## Sn$_{2}$ZnO$_{5}$ in Pmn2$_{1}$, temperature: 300
r2SCAN results
r2SCAN-BTE phonon thermal conductivity at 300 K, maximised over all directions: 28.46 W m⁻¹ K⁻¹
isotopically pure average lattice thermal conductivity at 300 K (r2SCAN, BTE): 18.21 W m⁻¹ K⁻¹
τ$_{4ph}$⁻¹/τ$_{tot}$⁻¹ for heat-carrying modes (r2SCAN-BTE, T = 300 K): 4.3 %
cutoff MFP giving half of the total lattice thermal conductivity at 300 K by the BTE with the r2SCAN meta-GGA: 82.7 nm
r2SCAN-BTE κ$_{l}$ ∥ a at 300 K: 28.46 W m⁻¹ K⁻¹
lattice thermal conductivity along the b axis at 300 K (BTE, r2SCAN): 9.73 W m⁻¹ K⁻¹

## SrSe3 in Pca21
r²SCAN+rVV10 results
r2SCAN-BTE phonon thermal conductivity at 300 K, maximised over all directions: 0.62 W m⁻¹ K⁻¹

## As$_{2}$TeO$_{8}$ in C2/m, temperature: 300
r²SCAN+rVV10 results
r2SCAN-BTE phonon thermal conductivity at 300 K, maximised over all directions: 23.34 W m⁻¹ K⁻¹
isotopically pure average lattice thermal conductivity at 300 K (r2SCAN, BTE): 15.93 W m⁻¹ K⁻¹
τ$_{4ph}$⁻¹/τ$_{tot}$⁻¹ for heat-carrying modes (r2SCAN-BTE, T = 300 K): 4.0 %
cutoff MFP giving half of the total lattice thermal conductivity at 300 K by the BTE with the r2SCAN meta-GGA: 63.0 nm
r2SCAN-BTE κ$_{l}$ ∥ a at 300 K: 23.34 W m⁻¹ K⁻¹
lattice thermal conductivity along the b axis at 300 K (BTE, r2SCAN): 21.43 W m⁻¹ K⁻¹

## marcasite-type ruthenium ditelluride, temperature: 300
r2SCAN results
r2SCAN-BTE phonon thermal conductivity at 300 K, maximised over all directions: 26.45 W m⁻¹ K⁻¹
isotopically pure average lattice thermal conductivity at 300 K (r2SCAN, BTE): 26.90 W m⁻¹ K⁻¹
τ$_{4ph}$⁻¹/τ$_{tot}$⁻¹ for heat-carrying modes (r2SCAN-BTE, T = 300 K): 4.2 %
cutoff MFP giving half of the total lattice thermal conductivity at 300 K by the BTE with the r2SCAN meta-GGA: 72.6 nm
r2SCAN-BTE κ$_{l}$ ∥ a at 300 K: 22.56 W m⁻¹ K⁻¹
lattice thermal conductivity along the b axis at 300 K (BTE, r2SCAN): 21.11 W m⁻¹ K⁻¹

## Ba2ZrTe2Se2 in Pbam, temperature: 300
r²SCAN+rVV10 results
r2SCAN-BTE phonon thermal conductivity at 300 K, maximised over all directions: 2.73 W m⁻¹ K⁻¹
isotopically pure average lattice thermal conductivity at 300 K (r2SCAN, BTE): 2.03 W m⁻¹ K⁻¹
τ$_{4ph}$⁻¹/τ$_{tot}$⁻¹ for heat-carrying modes (r2SCAN-BTE, T = 300 K): 7.2 %
cutoff MFP giving half of the total lattice thermal conductivity at 300 K by the BTE with the r2SCAN meta-GGA: 22.4 nm
r2SCAN-BTE κ$_{l}$ ∥ a at 300 K: 1.64 W m⁻¹ K⁻¹
lattice thermal conductivity along the b axis at 300 K (BTE, r2SCAN): 1.66 W m⁻¹ K⁻¹

## VF2 in Pa-3, temperature: 300
r2SCAN results
remark: without scattering by spins
r2SCAN-BTE phonon thermal conductivity at 300 K, maximised over all directions: 14.91 W m⁻¹ K⁻¹
isotopically pure average lattice thermal conductivity at 300 K (r2SCAN, BTE): 14.91 W m⁻¹ K⁻¹
r2SCAN-BTE κ$_{l}$ ∥ a at 300 K: 14.91 W m⁻¹ K⁻¹
lattice thermal conductivity along the b axis at 300 K (BTE, r2SCAN): 14.91 W m⁻¹ K⁻¹
lattice thermal conductivity κ$_{L}$ in the c direction at 300 K from the phonon BTE with the r2SCAN functional: 14.91 W m⁻¹ K⁻¹

## GaInAg$_{2}$Te$_{3}$Se in P1, temperature: 300
r2SCAN results
r2SCAN-BTE phonon thermal conductivity at 300 K, maximised over all directions: 1.21 W m⁻¹ K⁻¹
isotopically pure average lattice thermal conductivity at 300 K (r2SCAN, BTE): 1.17 W m⁻¹ K⁻¹
τ$_{4ph}$⁻¹/τ$_{tot}$⁻¹ for heat-carrying modes (r2SCAN-BTE, T = 300 K): 24.6 %
cutoff MFP giving half of the total lattice thermal conductivity at 300 K by the BTE with the r2SCAN meta-GGA: 69.6 nm
r2SCAN-BTE κ$_{l}$ ∥ a at 300 K: 1.16 W m⁻¹ K⁻¹
lattice thermal conductivity along the b axis at 300 K (BTE, r2SCAN): 1.21 W m⁻¹ K⁻¹

## MoRbBr$_{4}$ in P2$_{1}$/c, temperature: 300
r2SCAN results
remark: without scattering by spins
r2SCAN-BTE phonon thermal conductivity at 300 K, maximised over all directions: 0.35 W m⁻¹ K⁻¹
isotopically pure average lattice thermal conductivity at 300 K (r2SCAN, BTE): 0.26 W m⁻¹ K⁻¹
r2SCAN-BTE κ$_{l}$ ∥ a at 300 K: 0.20 W m⁻¹ K⁻¹
lattice thermal conductivity along the b axis at 300 K (BTE, r2SCAN): 0.35 W m⁻¹ K⁻¹
lattice thermal conductivity κ$_{L}$ in the c direction at 300 K from the phonon BTE with the r2SCAN functional: 0.18 W m⁻¹ K⁻¹

## MoMg$_{2}$O$_{4}$ in Fd-3m, temperature: 300
r2SCAN results
remark: without scattering by spins
r2SCAN-BTE phonon thermal conductivity at 300 K, maximised over all directions: 12.78 W m⁻¹ K⁻¹
isotopically pure average lattice thermal conductivity at 300 K (r2SCAN, BTE): 13.14 W m⁻¹ K⁻¹
r2SCAN-BTE κ$_{l}$ ∥ a at 300 K: 12.78 W m⁻¹ K⁻¹
lattice thermal conductivity along the b axis at 300 K (BTE, r2SCAN): 12.78 W m⁻¹ K⁻¹
lattice thermal conductivity κ$_{L}$ in the c direction at 300 K from the phonon BTE with the r2SCAN functional: 12.78 W m⁻¹ K⁻¹

## BaPt2S3 in P41212, temperature: 300
r2SCAN results
r2SCAN-BTE phonon thermal conductivity at 300 K, maximised over all directions: 1.55 W m⁻¹ K⁻¹
isotopically pure average lattice thermal conductivity at 300 K (r2SCAN, BTE): 1.52 W m⁻¹ K⁻¹
τ$_{4ph}$⁻¹/τ$_{tot}$⁻¹ for heat-carrying modes (r2SCAN-BTE, T = 300 K): 10.0 %
cutoff MFP giving half of the total lattice thermal conductivity at 300 K by the BTE with the r2SCAN meta-GGA: 8.0 nm
r2SCAN-BTE κ$_{l}$ ∥ a at 300 K: 1.55 W m⁻¹ K⁻¹
lattice thermal conductivity along the b axis at 300 K (BTE, r2SCAN): 1.55 W m⁻¹ K⁻¹

## AlS (aluminum monosulfide) in P2/m, temperature: 300
r2SCAN results
r2SCAN-BTE phonon thermal conductivity at 300 K, maximised over all directions: 19.98 W m⁻¹ K⁻¹
isotopically pure average lattice thermal conductivity at 300 K (r2SCAN, BTE): 10.71 W m⁻¹ K⁻¹
τ$_{4ph}$⁻¹/τ$_{tot}$⁻¹ for heat-carrying modes (r2SCAN-BTE, T = 300 K): 7.7 %
cutoff MFP giving half of the total lattice thermal conductivity at 300 K by the BTE with the r2SCAN meta-GGA: 54.6 nm
r2SCAN-BTE κ$_{l}$ ∥ a at 300 K: 10.47 W m⁻¹ K⁻¹
lattice thermal conductivity along the b axis at 300 K (BTE, r2SCAN): 19.98 W m⁻¹ K⁻¹

## GaAs (gallium arsenide), temperature: 300
r²SCAN+rVV10 results
r2SCAN-BTE phonon thermal conductivity at 300 K, maximised over all directions: 45.92 W m⁻¹ K⁻¹
isotopically pure average lattice thermal conductivity at 300 K (r2SCAN, BTE): 46.95 W m⁻¹ K⁻¹
τ$_{4ph}$⁻¹/τ$_{tot}$⁻¹ for heat-carrying modes (r2SCAN-BTE, T = 300 K): 10.4 %
cutoff MFP giving half of the total lattice thermal conductivity at 300 K by the BTE with the r2SCAN meta-GGA: 214.2 nm
r2SCAN-BTE κ$_{l}$ ∥ a at 300 K: 45.92 W m⁻¹ K⁻¹
lattice thermal conductivity along the b axis at 300 K (BTE, r2SCAN): 45.92 W m⁻¹ K⁻¹
experiment: thermal conductivity = 46 W/(m K) (typical value)

## Ga$_{2}$InN$_{3}$ in Cc
r²SCAN+rVV10 results
r2SCAN-BTE phonon thermal conductivity at 300 K, maximised over all directions: 67.64 W m⁻¹ K⁻¹
κ$_{L}$ enhancement of the isotopically pure crystal over natural abundance at 300 K in r2SCAN with van der Waals interactions: 6.6 %

## Bi$_{2}$SnCo$_{3}$Zr$_{3}$Li in P3m1, temperature: 300
r²SCAN+rVV10 results
r2SCAN-BTE phonon thermal conductivity at 300 K, maximised over all directions: 8.82 W m⁻¹ K⁻¹
isotopically pure average lattice thermal conductivity at 300 K (r2SCAN, BTE): 8.84 W m⁻¹ K⁻¹
τ$_{4ph}$⁻¹/τ$_{tot}$⁻¹ for heat-carrying modes (r2SCAN-BTE, T = 300 K): 2.9 %
cutoff MFP giving half of the total lattice thermal conductivity at 300 K by the BTE with the r2SCAN meta-GGA: 70.2 nm
r2SCAN-BTE κ$_{l}$ ∥ a at 300 K: 8.82 W m⁻¹ K⁻¹
lattice thermal conductivity along the b axis at 300 K (BTE, r2SCAN): 8.82 W m⁻¹ K⁻¹

## MgYbB$_{24}$C$_{4}$ in Imm2, temperature: 300
r2SCAN results
r2SCAN-BTE phonon thermal conductivity at 300 K, maximised over all directions: 37.65 W m⁻¹ K⁻¹
isotopically pure average lattice thermal conductivity at 300 K (r2SCAN, BTE): 35.03 W m⁻¹ K⁻¹
τ$_{4ph}$⁻¹/τ$_{tot}$⁻¹ for heat-carrying modes (r2SCAN-BTE, T = 300 K): 2.5 %
cutoff MFP giving half of the total lattice thermal conductivity at 300 K by the BTE with the r2SCAN meta-GGA: 77.9 nm
r2SCAN-BTE κ$_{l}$ ∥ a at 300 K: 35.18 W m⁻¹ K⁻¹
lattice thermal conductivity along the b axis at 300 K (BTE, r2SCAN): 17.69 W m⁻¹ K⁻¹

## PtGeS in Pca21, temperature: 300, grain: 20
r²SCAN+rVV10 results
r2SCAN-BTE phonon thermal conductivity at 300 K, maximised over all directions: 29.07 W m⁻¹ K⁻¹
isotopically pure average lattice thermal conductivity at 300 K (r2SCAN, BTE): 26.76 W m⁻¹ K⁻¹
τ$_{4ph}$⁻¹/τ$_{tot}$⁻¹ for heat-carrying modes (r2SCAN-BTE, T = 300 K): 3.1 %
cutoff MFP giving half of the total lattice thermal conductivity at 300 K by the BTE with the r2SCAN meta-GGA: 154.6 nm
r2SCAN-BTE κ$_{l}$ ∥ a at 300 K: 26.09 W m⁻¹ K⁻¹
lattice thermal conductivity along the b axis at 300 K (BTE, r2SCAN): 21.95 W m⁻¹ K⁻¹